DFT results

* ordered GaAs0.5P0.5 (space group Pmc21): DFT-PBEsol hole mass (harmonic mean over directions) 0.184 m_e, shear modulus (Hill average) 47.22 GPa, Young's modulus (Hill average) 117.6 GPa, Poisson's ratio (Hill average) 0.245, Vickers hardness (empirical estimate) 7.130 GPa